First-principles data

zinc-blende GaAs (F-43m), Ga on As's site next to a vacancy of As, charge +2, spin 1/2, about Cs symmetry, nucleus: As with 4 Ga at 2.43 to 2.46 Å, 4.02 Å from the atom with the most spin, mean of 2 alike; PBEsol on HSE06 geometries (remark: probably depends on the cell's size; the isotropic part lacks core polarization; in a test radical the isotropic part was over 25% off the all-electron value); Fermi contact hyperfine constant of ⁷⁵As 6.45 MHz; ⁷⁵As anisotropic hyperfine constant b (A∥ = a + 2b) 9.24 MHz